Calculated properties

Formula  Space group  Method  Result
Ti$_{2}$AgAu  Pmma  r²SCAN  net moment 0.00 μB per atom
C$_{10}$H$_{10}$Br$_{2}$O$_{2}$  Cc  r²SCAN+rVV10  electron mass (along c) 2.1 m_e; electron mass (normal to the bc plane) 31 m_e
Mg$_{4}$Ni$_{2}$GaAl  P-6m2  r²SCAN  states at the Fermi level per eV per atom of its element (Ni 3d) 0.29; states at the Fermi level per eV per atom of its element (Ga 4s) 0.044; states at the Fermi level per eV per atom of its element (Ga 4p) 0.57; states at the Fermi level per eV per atom of its element (Al 3p) 0.60
Zr$_{2}$FePdSb$_{2}$  I-42d  HSE  calculated least direct gap 1.44 eV; calculated band gap with spin-orbit coupling 1.11 eV; calculated least direct gap with spin-orbit coupling 1.44 eV
CsGeAsCl$_{6}$  P312  r²SCAN+rVV10  nearest neighbours (As–Cl) 2.51 Å; nearest neighbours (Ge–Cl) 2.66 Å; nearest neighbours (Cs–Cl) 3.42 Å
Ti$_{2}$VO$_{6}$  Pnnm  r²SCAN+U  mean Bader basin volume (Ti) 6.9 Å³; mean Bader basin volume (V) 6.8 Å³; mean Bader basin volume (O) 12.8 Å³
Sr$_{3}$RuN$_{3}$  P6$_{3}$/m  r²SCAN  mean Bader basin volume (Sr) 19.8 Å³; mean Bader basin volume (Ru) 20.9 Å³; mean Bader basin volume (N) 17.5 Å³
InGe2TaO8  I-4m2  r²SCAN  energy of formation -2.13 eV per atom
Zr4MnZn3  P4/mmm  r²SCAN  resistivity times mean free path along worst axis 52.5 ×10⁻¹⁶ Ω m²; spin polarisation of current -5 %
Sr2Ni5Zn5  Pmmm  r²SCAN  shear modulus 49.1 GPa; Young's modulus 126 GPa; Poisson ratio 0.28; density 6.99 g/cm³; hydrostatic bulk modulus 96.1 GPa; universal anisotropy index 0.14
MnPd$_{6}$Zn  P4/mmm  r²SCAN  shear modulus 50.1 GPa; Young's modulus 137 GPa; Poisson ratio 0.36; density 10.7 g/cm³; hydrostatic bulk modulus 166 GPa; universal anisotropy index 1.3
Cs$_{3}$Sc$_{3}$ZrS$_{8}$  R-3m  r²SCAN+rVV10  electron mass (in the ab plane) 0.60 m_e; electron mass (along c) 0.79 m_e
Pr$_{2}$Tl  Pmmn  r²SCAN  volume 31.9 Å³ per atom
Cu$_{2}$CdSiS$_{4}$  I-42m  GW (G₀W₀@r²SCAN)  quasiparticle weight at valence top 0.72; quasiparticle weight at conduction bottom 0.80
K$_{3}$Cu$_{3}$P$_{2}$  R-3m  r²SCAN  bulk modulus 30 GPa
Tl$_{2}$HgSnBr$_{4}$  C2/m  r²SCAN+rVV10  mean electron mass 0.33 electron masses
La9AlSn2  P4/mmm  r²SCAN  electrons per atom (filled shells, Sn 5s) 1.3; band centre from the Fermi level (filled shells, Sn 5s) -7.11 eV; electrons per atom (filled shells, Sn 5p) 2.9; band centre from the Fermi level (filled shells, Sn 5p) -1.88 eV
C$_{10}$H$_{6}$Cl$_{2}$O$_{2}$  P2$_{1}$2$_{1}$2$_{1}$  r²SCAN+rVV10  energy above hull 251 meV/atom; cohesive energy 5.20 eV/atom; density 1.79 g/cm³
Zr$_{2}$Ir$_{5}$Sn  Pbam  r²SCAN  mean Bader basin volume (Zr) 11.4 Å³; mean Bader basin volume (Ir) 18.4 Å³; mean Bader basin volume (Sn) 15.3 Å³
Ba6SrZr(BO3)6  R-3  r²SCAN  mean Bader charge (Ba) 1.63 e; mean Bader charge (Sr) 1.66 e; mean Bader charge (Zr) 2.71 e; mean Bader charge (B) 2.39 e; mean Bader charge (O) -1.58 e
K2S2O5  P21/m  r²SCAN shifted to the HSE06 gap  refractive index at long wavelengths 1.63; electronic permittivity 2.66; refractive index at 589 nm 1.66; birefringence at long wavelengths 0.143; birefringence at 589 nm 0.176; Abbe number 32
SrFe$_{4}$P$_{12}$  Im-3  r²SCAN  interband ε2 (3 eV) 17; interband ε2 (5 eV) 18
SrLa$_{2}$Te$_{4}$  Cmcm  r²SCAN+rVV10 shifted to the HSE06 gap  refractive index at 589 nm (along a) 3.18; refractive index at 589 nm (along b) 3.17; refractive index at 589 nm (along c) 3.08
C$_{15}$H$_{14}$N$_{2}$O$_{2}$S  P-1  r²SCAN+SOC  valence spin splitting 0.00 meV; valence spin splitting coefficient α 0.00 eV Å; conduction spin splitting 0.00 meV; conduction spin splitting coefficient α 0.00 eV Å